short-circuited Pt/PbTiO3/Pt heterostructure (tetragonal P4mm film, all layers (001)-oriented), 17 cation planes thick, ending in PbO, fcc Pt strained to fit the film, abrupt single-domain model, with Sr in place of all the outermost cations at its top interface, polarized away from the top interface
functional: PBEsol with a finer k-mesh on r²SCAN+rVV10 geometries
remark: the same calculation in HSE06 missed its lab check
electron barrier (interface that the polarization points away from): 1.36 eV
electron barrier (interface that the polarization points toward): 0.76 eV
hole barrier (interface that the polarization points away from): 0.32 eV
hole barrier (interface that the polarization points toward): 0.91 eV

shorted capacitor of polar (Pca21) Hf0.5Zr0.5O2 (001) on W(110) and under Mo(110), 8 cation planes thick, ordered alloy, bcc W and bcc Mo strained to fit the film, abrupt single-domain model, polarization counted from cubic fluorite, polarized toward the top interface
functional: RPBE on r²SCAN+rVV10 geometries
remark: the same calculation in HSE06 missed its lab check
electron barrier (interface that the polarization points away from): 1.37 eV
electron barrier (interface that the polarization points toward): 1.26 eV
hole barrier (interface that the polarization points away from): 2.79 eV
hole barrier (interface that the polarization points toward): 2.90 eV

shorted parallel-plate capacitor made of (0001)-oriented WZ Al0.67Sc0.33N and (111)-oriented, tantalum-terminated TaC electrodes, 8 cation layers, ordered alloy whose minority cations form zigzag chains, rocksalt TaC pseudomorphic to the film, single ferroelectric domain, abrupt junctions
functional: PBEsol with a finer k-mesh on r²SCAN+rVV10 geometries
remark: the same calculation in HSE06 missed its lab check; carriers spilled into the film in r2SCAN+rVV10, so barriers and fields reflect a pinned band edge, not the interface
electron barrier (interface that the polarization points away from): 0.69 eV
electron barrier (interface that the polarization points toward): -0.44 eV
hole barrier (interface that the polarization points away from): 1.74 eV
hole barrier (interface that the polarization points toward): 2.87 eV

orthorhombic (Pca2_1) Hf0.5Zr0.5O2(111) ferroelectric capacitor with Ru(0001) electrodes at zero bias, 6 cation planes thick, ordered alloy, hcp Ru strained to fit the film, abrupt single-domain model, polarization counted from cubic fluorite, with 1/2 O removed and 1/2 N added for each outermost cation at its top interface, polarized toward the top interface
functional: PBEsol with a finer k-mesh on r²SCAN+rVV10 geometries
remark: the same calculation in HSE06 missed its lab check
electron barrier (interface that the polarization points away from): 1.51 eV
electron barrier (interface that the polarization points toward): 1.40 eV
hole barrier (interface that the polarization points away from): 2.50 eV
hole barrier (interface that the polarization points toward): 2.62 eV

MFM capacitor of tetragonal (P4mm) BaTiO3 (001) with its Ni-terminated NiAl(001) top and bottom electrodes shorted, tFE = 17 cation layers, BaO-terminated, NiAl (CsCl type) strained to the FE lattice, sharp interfaces, single domain
functional: LDA on r²SCAN+rVV10 geometries
remark: the same calculation in HSE06 missed its lab check; a band edge may be pinned at the Fermi level
electron barrier (interface that the polarization points away from): 0.49 eV
electron barrier (interface that the polarization points toward): 0.26 eV
hole barrier (interface that the polarization points away from): 1.28 eV
hole barrier (interface that the polarization points toward): 1.51 eV

w-Al0.67Sc0.33N(0001) capacitor with RuO2-terminated SrRuO3(001) electrodes under short-circuit boundary conditions, 8 cation planes thick, ordered alloy with zigzag chains of the rarer cation, cubic perovskite SrRuO3 strained to fit the film, single domain
functional: PBEsol with a finer k-mesh on r²SCAN+rVV10 geometries
remark: the same calculation in HSE06 missed its lab check; the electrode is strained by up to 6.2%; an electrode reconstructed; an interface reacted; a band edge is near the Fermi level in r2SCAN+rVV10, so carriers may spill into the film
electron barrier (interface that the polarization points away from): 2.29 eV
electron barrier (interface that the polarization points toward): 1.06 eV
hole barrier (interface that the polarization points away from): 0.06 eV
hole barrier (interface that the polarization points toward): 1.29 eV

short-circuited Ir/PbTiO3/Ir heterostructure (tetragonal P4mm film, all layers (001)-oriented), 17 cation planes thick, ending in PbO, fcc Ir strained to fit the film, abrupt single-domain model
functional: PBEsol with a finer k-mesh on r²SCAN+rVV10 geometries
remark: the same calculation in HSE06 missed its lab check
electron barrier (interface that the polarization points away from): 0.64 eV
electron barrier (interface that the polarization points toward): 0.84 eV
hole barrier (interface that the polarization points away from): 1.07 eV
hole barrier (interface that the polarization points toward): 0.87 eV

a shorted capacitor of tetragonal (P4mm) PbZr0.5Ti0.5O3 (001) between Cu(001) electrodes, 17 cation planes thick, ending in (Zr,Ti)O2, ordered alloy, fcc Cu strained to fit the film, abrupt single-domain model
functional: PBEsol with a finer k-mesh on r²SCAN+rVV10 geometries
remark: the same calculation in HSE06 missed its lab check; a band edge may be pinned at the Fermi level
electron barrier (interface that the polarization points away from): 1.16 eV
electron barrier (interface that the polarization points toward): 0.16 eV
hole barrier (interface that the polarization points away from): 1.24 eV
hole barrier (interface that the polarization points toward): 2.25 eV

orthorhombic (Pca2_1) Hf0.5Zr0.5O2(001) ferroelectric capacitor with Mo(110) electrodes at zero bias, 8 cation planes thick, ordered alloy, bcc Mo strained to fit the film, abrupt single-domain model, polarization counted from cubic fluorite, with Nb in place of all the outermost cations and 1/2 O added for each outermost cation at its top interface, polarized toward the top interface
functional: PBEsol with a finer k-mesh on r²SCAN+rVV10 geometries
remark: the same calculation in HSE06 missed its lab check
electron barrier (interface that the polarization points away from): 1.42 eV
electron barrier (interface that the polarization points toward): 1.40 eV
hole barrier (interface that the polarization points away from): 2.61 eV
hole barrier (interface that the polarization points toward): 2.64 eV

shorted metal-ferroelectric-metal structure of Pca2_1 ZrO2(001) with Ti-terminated TiN(111) as top and bottom electrodes, 8 cation layers thick, TiN (NaCl structure) strained to the film's in-plane lattice, single-domain state, abrupt interfaces, polarization zero at cubic fluorite
functional: spin-polarized r²SCAN+rVV10 on geometries relaxed without spin
remark: the same calculation in HSE06 missed its lab check; a band edge is near the Fermi level in r2SCAN+rVV10, so carriers may spill into the film
electron barrier (interface that the polarization points away from): 0.81 eV
electron barrier (interface that the polarization points toward): 0.24 eV
hole barrier (interface that the polarization points away from): 3.63 eV
hole barrier (interface that the polarization points toward): 4.20 eV

a shorted capacitor of wurtzite GaN (0001) between B-ended TiB2(0001) electrodes, 8 cation planes thick, AlB2-type TiB2 strained to fit the film, abrupt single-domain model
functional: r²SCAN+rVV10
remark: the same calculation in HSE06 missed its lab check; the electrode is strained by up to 5.2%; carriers spilled into the film in r2SCAN+rVV10, so barriers and fields reflect a pinned band edge, not the interface; in GaN, electron barriers came out too high and hole barriers too low
electron barrier (interface that the polarization points away from): -0.09 eV
electron barrier (interface that the polarization points toward): 1.35 eV
hole barrier (interface that the polarization points away from): 2.37 eV
hole barrier (interface that the polarization points toward): 0.93 eV

orthorhombic (Pca2_1) Hf0.5Zr0.5O2(001) ferroelectric capacitor with W(111) electrodes at zero bias, thickness 8 cation planes, chemically ordered alloy, bcc-W strained in plane to the ferroelectric, atomically sharp interfaces, monodomain, polarization with respect to the cubic fluorite phase
functional: RPBE on r²SCAN+rVV10 geometries
remark: the same calculation in HSE06 missed its lab check; the electrode is strained by up to 6.7%
electron barrier (interface that the polarization points away from): 1.37 eV
electron barrier (interface that the polarization points toward): 1.97 eV
hole barrier (interface that the polarization points away from): 2.81 eV
hole barrier (interface that the polarization points toward): 2.21 eV

wurtzite-phase Al0.75Sc0.25N (0001) layer between two grounded Zr-terminated ZrB2 (0001) contacts, thickness 8 cation layers, zigzag-chain ordering of the minority cation, ZrB2 in the AlB2 structure strained to the film's in-plane lattice, single domain, abrupt interfaces
functional: TASK on r²SCAN+rVV10 geometries
remark: the same calculation in HSE06 missed its lab check; carriers spilled into the film in r2SCAN+rVV10, so barriers and fields reflect a pinned band edge, not the interface
electron barrier (interface that the polarization points away from): 0.14 eV
electron barrier (interface that the polarization points toward): 2.34 eV
hole barrier (interface that the polarization points away from): 4.80 eV
hole barrier (interface that the polarization points toward): 2.60 eV

a shorted capacitor of wurtzite Al0.75Sc0.25N (0001) between Ta-ended TaN(111) electrodes, 8 cation planes thick, ordered alloy with zigzag chains of the rarer cation, rock-salt TaN strained to fit the film, abrupt single-domain model
functional: LDA on r²SCAN+rVV10 geometries
remark: the same calculation in HSE06 missed its lab check; an electrode reconstructed
electron barrier (interface that the polarization points away from): 1.17 eV
electron barrier (interface that the polarization points toward): 1.37 eV
hole barrier (interface that the polarization points away from): 2.35 eV
hole barrier (interface that the polarization points toward): 2.15 eV

short-circuited Al(111)/wurtzite Ga0.67Sc0.33N(0001)/Al(111) capacitor, 8 cation planes thick, ordered alloy with zigzag chains of the rarer cation, fcc Al strained to fit the film, single domain
functional: r²SCAN+rVV10
remark: the same calculation in HSE06 missed its lab check; an electrode reconstructed; an interface reacted
electron barrier (interface that the polarization points away from): 1.18 eV
electron barrier (interface that the polarization points toward): 1.45 eV
hole barrier (interface that the polarization points away from): 2.30 eV
hole barrier (interface that the polarization points toward): 2.02 eV

P4mm BaTiO3(001) slab between two SrO-terminated SrRuO3(001) electrodes held at the same potential, 17 cation layers, TiO2-terminated, -1% biaxial strain, cubic perovskite SrRuO3 strained to match the film, abrupt interfaces, single domain
functional: LDA on r²SCAN+rVV10 geometries
remark: the same calculation in HSE06 missed its lab check; sensitive to spin; a band edge is near the Fermi level in r2SCAN+rVV10, so carriers may spill into the film
electron barrier (interface that the polarization points away from): 0.90 eV
electron barrier (interface that the polarization points toward): 0.01 eV
hole barrier (interface that the polarization points away from): 0.88 eV
hole barrier (interface that the polarization points toward): 1.77 eV